Calculated properties

formula	symmetry	system	functional	work function [eV]
NiFe	C2/m	(001) surface, 17.0 Å film	DFT-r2SCAN	4.14